DFT results

Ba2Ni3Sb2O2 (No. 139); WC; calculated band gap 0.00 eV
TiMoRu2 (No. 123), biaxially strained by +0.8% in the (100) plane; TPSS; calculated band gap 0.00 eV
Ga2Al3BN6 (R3); hybrid DFT (HSE06); calculated band gap 4.73 eV
Ba2LuBiO6 (No. 148); sX-LDA; calculated band gap 3.43 eV
Fe4PdMn4 (No. 139); PBEsol+DMFT; calculated band gap 0.00 eV
ordered Hf0.5Zr0.5Mo2O8 (No. 5), biaxially strained by -1% in the (001) plane; hybrid DFT (HSE06); calculated band gap 4.33 eV
Eu4Sb2O (I4/mmm), +2.4% biaxial strain in the (001) plane, other dimensions held; hybrid DFT (HSE06); calculated band gap 0.00 eV
HfMoNb (I4mm); hybrid DFT (HSE06); calculated band gap 0.00 eV
Au3RuF7 (No. 44); TASK; calculated band gap 0.00 eV
Pb3SnSeTe2S (Fmm2); hybrid DFT (HSE06) (remark: doubtful: the cells may differ in a second way, such as a distortion that only some of them made, so their differences needn't come from the stated change); calculated band gap 0.63 eV
Sc2FeZn4Ge2 (No. 139), spins antiparallel between neighbouring (110) planes; hybrid DFT (HSE06); calculated band gap 0.00 eV
ordered In0.25Al0.5Ga0.25Sb0.75As0.25 (No. 6), biaxially strained by +1% in the (001) plane; SG4; calculated band gap 0.00 eV